Compound, Space group, System, Functional, Remark, Result
amorphous In-Ga oxide (In:Ga = 1:5), -, "O atom (bonded to 3 Ga; 3.39 Å from the defect) at interstitial H (charge -1; as a hydroxyl; nearest metals Ga at 2.6 Å, In at 2.7 Å, Ga at 2.8 Å, Ga at 2.9 Å and Ga at 3.2 Å)", DFT-r2SCAN, "not checked against measurements; a learned potential made the glass; metals trap two of the electrons, and in HSE06 such forms are almost never as stable as charge +1; includes a lasting rearrangement of the glass; without the cell's charged background, about 0.2 eV higher per unit of positive charge; with the core hole its sign may differ", initial-state O 1s core-level shift (CLS) from the mean O binding energy in the defect-free film 0.75 eV; initial-state O 1s core-level binding energy shift relative to the same atom in the defect-free structure 0.07 eV
amorphous InZnO_x (In/Zn = 2/1), -, "O atom (bonded to 2 In and 1 Zn at 1.89 to 2.16 Å), melt-quench model no. 4, without defects", r2SCAN with semicore states, such values missed their lab check; a learned potential made the glass, ¹⁷O quadrupolar coupling constant C_Q 3.42 MHz
clean Cu2O(111), -, "C atom (bonded to H, N and C; one of 2 alike) of intact adsorbed pyridine, at a coverage of 0.81/nm²", PBEsol ΔSCF on r2SCAN+rVV10 geometries, "its lab check passed, but had no case like this; another termination may be more stable; the surface is metastable, as it has a lower form; includes a rearrangement of the slab; less sure, as electrons probably drifted into a level that the hole pulls down", "C 1s core ionization energy (relative to the vacuum level of the surface with no adsorbate, calibrated using one experimental peak) 291.23 eV"
aqueous cleavage of the Si-N bond of Si(SiH3)2(NH2)-NHSiH3 (a cluster model of silicon-rich nitride) by water, -, "associative mechanism, in pure water, 3 extra water molecules treated explicitly", ωB97M-V/SMD//B3LYP-D4, this method missed its lab check, E_elec(RC) rel. to isolated reactants -34.3 kJ/mol; electronic energy ΔE of transition state 1 (hydrogen transfer and Si–O bond formation) referenced to the free reactants 30.6 kJ/mol; first-intermediate (adduct) electronic energy relative to the free reactants -59.1 kJ/mol; electronic energy of TS2 (2 H transfers) relative to the separated reactants 24.7 kJ/mol; electronic energy of the addition intermediate Int2 relative to the separated-reactant asymptote -20.4 kJ/mol; third-transition-state electronic energy ΔE measured from the isolated reactants (Si–N bond scission accompanied by H transfer) 4.3 kJ/mol
amorphous indium gallium zinc oxide with an atomic ratio of In:Ga:Zn = 4:1:1, -, "In atom (with a share of the trapped electrons; neighbours O at 2.08, 2.10, 2.12 and 2.22 Å; nearest metal In at 2.99 Å; 1.99 Å from the defect) at an O vacancy with one H 2.5 Å away (charge -1; as H on metal; the missing O was bonded to 4 In; the metals nearest to the vacant site are In at 1.9 Å, In at 2.0 Å, In at 2.0 Å, In at 2.4 Å and In at 3.7 Å)", HSE06 on r2SCAN geometries, "such values missed their lab check, which had only other elements; a learned potential made the glass; the structure isn't a minimum in HSE06; it may ionize in a larger cell; metals trap two of the electrons, and in HSE06 such forms are almost never as stable as charge +1; includes a lasting rearrangement of the glass", ¹¹⁵In NQCC (C_Q) 177 MHz; electric-field-gradient (EFG) asymmetry η 0.79
amorphous In-Ga-Zn oxide (In:Ga:Zn = 1:2:1), -, hydroxyl's O at interstitial H (charge +1), LAK with a full core hole on r2SCAN geometries, such values missed their lab check; a learned potential made the glass; some sites include a lasting rearrangement of the glass, "site-averaged O K-edge XANES onset energy (32 sites, 0.25 Mb cross-section criterion, 1 eV broadening, energy scale aligned with the measured ZnO peak) 533.77 eV; photon energy at which the O K-edge absorption cross-section rises to 0.25 Mb (lowest of 32 sites, 1 eV broadening, calibrated on the experimental ZnO peak) 532.90 eV; maximum O K-edge absorption onset over 32 sites (cross-section threshold 0.25 Mb, 1 eV broadening, calibrated to the measured ZnO peak) 534.45 eV; O K-edge onset std. dev. (1σ, 32 sites) 0.39 eV; arithmetic mean of the oxygen K-edge onsets of the 8 sites whose bonding environment is 2 Ga (defined at 0.25 Mb, 1 eV spectral broadening, energy axis calibrated with the measured ZnO peak) 534.05 eV; average O K-edge NEXAFS onset energy (5 sites each bonded to 1 Ga and 1 Zn, 0.25 Mb cross-section criterion, 1 eV broadening, aligned using the experimental ZnO peak) 533.80 eV"
"ZnEt2 adsorbed on GaAs(100)-(2×2), ending in As-S pairs", -, "coverage 0.78 per nm², reacted: split into ZnC2H5 (on As and S) and C2H5 (on As), 1 Zn-C bond opened", HSE06-D3//r2SCAN+rVV10, not checked against measurements; other products may be lower, adsorption energy of the reacted state relative to the gas-phase molecule (negative if exothermic) -2.60 eV
defect complex V_O + 2 H near the heterointerface of a monoclinic HfO2(001) film on amorphous SiO2, -, "defect depth 0.7 Å from interface 1, host m-HfO2", TASK, one site in one model; the passivant doesn't stay bonded at the defect; a nearby site is lower; a lower state of another sort isn't counted; its depth differs with its charge; the same calculation in HSE06 missed its lab check, height of the +4/+2 charge-state transition level above the valence band maximum of monoclinic HfO2 1.95 eV
"single Nb vacancy on NbSi2(11-20) (C40 phase, Nb/Si termination)", -, "bulk-truncated surface, most stable termination", r2SCAN + transition-state theory with r2SCAN vibrations, this method missed its lab check on pure metals' adatoms; a lower path may exist; may not be converged with the cell's size; this ideal face wouldn't be stable in equilibrium, "log10 of the defect diffusion coefficient along [001] in cm²/s at 300 °C -32.8; base-10 logarithm of the surface mass-transport coefficient δD in cm³ s⁻¹ in the [001] direction at 100 °C, stoichiometric material -61.0; base-10 logarithm of the surface mass-transport coefficient δD in cm³ s⁻¹ in the [001] direction at 300 °C, stoichiometric material -42.6; base-10 logarithm of the surface mass-transport coefficient δD in cm³ s⁻¹ in the [001] direction at 400 °C, stoichiometric material -37.5"
aqueous-phase Si–P bond scission in SiF3–PH2 by H2O (phosphorus-doped silicon cluster model), -, "associative mechanism, in pure water, 3 extra water molecules treated explicitly", DLPNO-CCSD(T)/CBS//B3LYP-D4 plus ωB97M-V/SMD solvation, "this method missed its lab check; in ωB97M-V/SMD it lies below a neighboring minimum, so is no barrier from that side", "ΔG of TS2 vs. separated reactants (H transfer, 25 °C) 22.2 kJ/mol"
GaP (space group F-43m) doped with 3.9×10²⁰ cm⁻³ S occupying 1.56% of the P sublattice, -, "neutral dopants on a regular lattice, r2SCAN cell of the dopant-free crystal, SOC off", LAK on r2SCAN geometries, not checked against measurements, "EF − EC (rigid-band approximation, undoped host at the same electron concentration) 0.138 eV; Fermi-level DOS of the undoped crystal in the rigid-band approximation (RBA) at the same electron density n 4.5e+21 per eV per cm³"
monoclinic HfO2, "P21/c, #14", "Ir_i defect, defect charge 0, electron spin 1/2, point symmetry ~C1", DD-PBE0 on HSE06 geometries, this charge is never the stable one, integrated spin density summed over all Hf sites 0.08 electrons; integrated spin density summed over all Ir sites 0.57 electrons; integrated spin density summed over all O sites 0.35 electrons
pristine Cu(100), -, "band of the C-H stretch of CH3 bonded to N (2 modes per cell) at the reacting site after the step SiMe3(NMe2) → SiMe3* + NMe2*, 1.0 nm² supercell", DFT-PBEsol, such values missed their lab check in r2SCAN+rVV10; the product may have lower forms, mean harmonic wavenumber weighted by IR intensity 2895 cm-1
antipolar orthorhombic (Pbca) Hf0.75Zr0.25O2 with Sc on 12.5% of the cation sites and compensating vacancies on 3.12% of the O sites, -, "stress-free, one quasi-random Hf21Zr7Sc4O62 cell", DFT (LDA), not checked against measurements, relative energy with respect to the ferroelectric Pca2_1 phase -4.5 meV per formula unit
Ga1 N1, -, "nearest-neighbor Cd_Ga–Zn_Ga pair, charge 0, spin 1, about C1 symmetry, nucleus: Ga with 4 N at 1.93 to 1.95 Å, 4.8 Å from the atom with the most spin", DD-PBE0 on HSE06 geometries, the isotropic part lacks core polarization, A_iso(⁶⁹Ga) -38.4 MHz; ⁶⁹Ga anisotropic hyperfine parameter b (A∥ = a + 2b) 0.89 MHz
fluorinated silica glass (SiOF) at 7 at.% F (simulated as Si36F8O68), -, "reaction Si-O + H2S → Si-SH + H-O of one molecule with one Si-O bond, one 1.62 Å Si-O bond singled out for a low TS, attacked Si center bearing 1 F and 3 O, outgoing O attached to 2 Si with its other bond 122° from the one that breaks", transition-state theory on r2SCAN+rVV10, not checked against measurements; the glass is a bond-switching model; no tunnelling or back reaction, "log10 of the attempt frequency in s⁻¹ at 900 °C, including the zero-point energy factor 12.2"
PH3_ads → PH2_ads + H_ads on silicon-terminated Mo5Si3(110), -, -, harmonic transition-state theory on optB88-vdW//rev-vdW-DF2, the same calculation in rev-vdW-DF2 missed its lab check on barriers, "log10(kf/s⁻¹) at 200 °C 12.7; log10(kf/s⁻¹) at 300 °C 12.7; log10(kf/s⁻¹) at 400 °C 12.8; log₁₀(k_−1/s⁻¹), reverse step, per site with θ = 1 for each reacting adsorbate, T = 300 °C 3.9; log10 of the reactive sticking coefficient at 300 °C 0.0"
T-phase (P42/nmc) Hf0.5Zr0.5O2 (101) film with 6 layers of metal ions and vacuum on both sides, -, "indexed on a 3.6 × 3.6 × 5.2 Å cell, Hf and Zr in alternate planes, bare, doped with 1 Ta for Hf and 1 N for O per 45 Å² cell, dopants in the outermost cation layer", r2SCAN+rVV10, this method missed its lab check; the doped film is only metastable; the doped film is only metastable with the dopants in the middle, Ta dopant segregation energy from the center of the film (negative favors segregation) -0.366 eV per Ta
V_N carrying 2 extra H atoms near the Si3N4 interface with the polar faces of GaN, -, "amorphous Si3N4 on GaN(000-1) (N face), interface no. 2, 1.4 Å from the interface into the Si3N4", DFT-r2SCAN, one site in one model; the passivant doesn't stay bonded at the defect; not checked against measurements, binding energy (positive if bound) relative to 2 separate atoms of interstitial H 1.8 Å into the amorphous Si3N4 (Fermi level at the VBM of GaN) -2.14 eV
Al1 Lu1 Si1, "Cmcm, #63", -, r2SCAN + spin-orbit coupling, not checked against measurements, ballistic conductance per unit area across the (111) plane 0.453 ×10¹⁵ S/m²; direction-averaged specific Sharvin conductance 0.401 ×10¹⁵ S/m²
"hydroxylated hexagonal La2O3(0001), with 10.0 OH per nm²", -, "C atom (in C5H7O2; bonded to O and 2 C; one of 2 alike) of reacted acetylacetone (enol) (split into C5H7O2 (on La) and H (on O)), coverage 0.83 per nm²", r2SCAN ΔSCF on r2SCAN+rVV10 geometries, "not checked against measurements; one of several forms of this termination; the surface is metastable, as it has a lower form; other products may be lower", "initial-state part of the C 1s shift (relative to C bonded to O and 2 C in gaseous Hacac, C-O 1.25 Å, C-C 1.43 to 1.50 Å) -0.73 eV"
F-doped (10-13)[1-210] symmetric tilt grain boundary in hcp Ru, -, "replacing Ru, 1.5 solute atoms per nm²", PBEsol + Landauer transport, the same calculation in r2SCAN missed its lab check on pure metals' clean boundaries; may not be converged, change in specific resistance relative to the clean grain boundary 0.102 fΩ m²; ASR (area-specific resistance) 0.423 fΩ m²; electron reflection coefficient R (mean) 42.6 %; specific Landauer conductance (per unit area) 1.007 ×10¹⁵ S/m²
RhCl(PF3)2* dissociation into RhCl(PF3)* and PF3* on Rh(211) with 7.9 preadsorbed NH per nm², -, 1.78 nm² surface supercell, rev-vdW-DF2, the saddle has no imaginary mode on a rigid slab, transition-state Rh–P bond length for the bond being broken 2.57 Å; net QTAIM charge on the adsorbate in the transition state -0.66 e; zero-point energy correction to the forward activation energy -0.01 eV
W(110)–amorphous Al2O3–W(110) junction with O added at an areal density of 6.2 nm⁻², -, Al atom (bonded to 4 O at 1.75 to 1.88 Å and 1 H at 1.80 Å; bonded to the added H; 2.8 Å into the amorphous Al2O3 from the electrode's outer plane) at H on O's site (1.5 Å into the amorphous Al2O3 from the electrode's outer plane) in a stack, PBEsol ΔSCF on r2SCAN geometries, "atoms' shifts narrowly missed their lab check; one small model of the interface; the stack has a lower, rebuilt form; includes a wider rearrangement of the stack; atoms move off their sites; the oxide's binding energies are probably too high", "Al 2p BE (vs. EF, calibrated to one measured line) 74.74 eV"